Simulation summary

reaction Ru(CH2CHCHCH2)(PhEt)* → Ru(CH2CHCHCH)(PhEt)* + H* on Ru(10-15) precovered with 1.2 PhEt per nm², 1.69 nm² cell, PhEt: ethylbenzene | harmonic transition-state theory on RPBE//rev-vdW-DF2 (remark: may be too fast, as any rise to the separated fragments isn't counted) | decadic logarithm of the reactive sticking coefficient at 300 °C in the absence of blocking by the layer 0.0